We ran r2SCAN on ZrFeNi2Pd2 in Imm2, orthorhombic and found that its density is 9.118 g cm⁻³, its nearest-neighbor distance averaged over all atoms is 2.544 angstrom, its unit cell dimension a is 4.830 angstrom, its unit cell dimension b is 5.209 angstrom, its c lattice constant is 6.909 angstrom and its average distance between Ni and its 6 nearest neighbours is 2.457 angstrom.
We ran PBEsol on Cu replacing Ni in TiRuNiAl in F-43m, cubic (1 in 8) and found that its substitutional energy is 0.82 eV.